Calculated properties

Calculations on a nearest-neighbor N_O–Cl_O pair in alpha-Al2O3 in #167 (charge +1, spin 1/2, about C1 symmetry, nucleus: Al with 5 O at 1.87 to 1.99 Å and 1 N at 1.93 Å, 1.93 Å from the atom with the most spin) with r²SCAN on HSE06 geometries (remark: the isotropic part lacks core polarization) yield an isotropic component of the aluminum-27 hyperfine interaction of -20.6 MHz and a b(²⁷Al) = (A∥ − A_iso)/2 of 1.06 MHz.
Calculations on the aqueous conversion of [AgBr(H2O)2] (distorted T-shaped, singlet) to [AgBr(H2O)] (linear, singlet) (balanced by liquid water) with PBE0-D3(BJ)/SMD//B3LYP-D4 with no outer waters (remark: not checked against measurements) yield a standard Gibbs energy change (ΔG°, 25 °C) of -5.7 kJ/mol.
Calculations on a Ga atom (neighbours O at 1.86, 1.88 and 1.94 Å; H at 1.56 Å; nearest metal Ga at 3.13 Å; 1.56 Å from the defect) at an O vacancy holding one H (charge -1; as H on metal; the missing O was bonded to 3 Ga; nearest metals Ga at 1.5 Å, Ga at 1.7 Å, Ga at 2.1 Å, Zn at 3.6 Å and Ga at 3.6 Å) in amorphous Ga-Zn oxide (Ga:Zn = 2:1) with r2SCAN meta-GGA (remark: not checked against measurements; a learned potential made the glass; metals trap two of the electrons; without the cell's charged background, about 0.2 eV higher per unit of positive charge; with the core hole its sign may differ) yield an initial-state Ga 1s core-level binding energy shift relative to the Ga average in the defect-free film of 0.06 eV and a Ga 1s BE shift (initial state only, same atom, defective minus pristine) of -0.07 eV.
With a collision-limit estimate on r²SCAN-D4//PBE0-D3(BJ), we obtain for the gas-phase reaction Hf(NEt2)(OMe)3 → Hf(OMe)3 + NEt2 (remark: not checked against measurements) an upper-limit estimate of log10(k∞ / s⁻¹) at T = 200 °C of -17.9, an upper-limit estimate of log10(k∞ / s⁻¹) at T = 300 °C of -11.3 and an upper-limit estimate of log10(k∞ / s⁻¹) at T = 400 °C of -6.6.
Calculations on outward diffusion of N at the Si/Ti-terminated C54-TiSi2(131) surface (axes a < b < c, the most weakly bound atom of an adsorbed layer of 5.4 N atoms/nm² (4 per cell), with the others left on the surface, from its most stable site 2.15 to 4.3 Å deep to that up to 2.15 Å deep) with RPBE + harmonic transition-state theory on rescaled rev-vdW-DF2 geometries and vibrations (remark: not checked against measurements) yield a common logarithm of the first-order rate constant (s⁻¹) at 200 °C of 0.5, a common logarithm of the first-order rate constant (s⁻¹) at 300 °C of 2.7 and a common logarithm of the first-order rate constant (s⁻¹) at 400 °C of 4.2.
Calculations on SiN(C(CH3)(NCH(CH3)2))(CH(CH3)2) adsorbed on Ni/Si-terminated NiSi(010) (axes b < a < c) with optB88-vdW//rev-vdW-DF2 (remark: the same calculation in rev-vdW-DF2 missed its lab check; the surface itself rearranges) yield an energy of formation from CH4(g), NH3(g), SiH4(g) and H2(g) of 4.23 eV.
With ωB97X-D3(BJ), we obtain for the transition state for gas-phase ligand exchange between ReF6 and Al(CH3)2Cl to give ReClF5 and Al(CH3)2F (doublet path, step 2 of 2) a r_Al–F (bond formed during the reaction) of 1.72 angstrom and an Al-F Mayer bond order (bond formed by the reaction) of 0.82.
With r²SCAN ΔSCF on r²SCAN+rVV10 geometries, we obtain for a C atom (bonded to H and 2 C; one of 3 alike) of intact adsorbed Sc(MeCp)3 on α-cristobalite SiO2(101) with 4.9 single silanols per nm² (coverage 0.61 per nm²) (remark: not checked against measurements; partly dissociated, with a bond stretched by over 18%) a core-level C 1s binding-energy shift (relative to C bonded to H, 2 C and Sc in gaseous Sc(MeCp)3, a mean over 3 such atoms) of -0.92 eV, an initial-state part of the C 1s shift (relative to C bonded to H, 2 C and Sc in gaseous Sc(MeCp)3, a mean over 3 such atoms) of -0.32 eV and a final-state (screening) part of the C 1s shift (relative to C bonded to H, 2 C and Sc in gaseous Sc(MeCp)3, a mean over 3 such atoms) of -0.60 eV.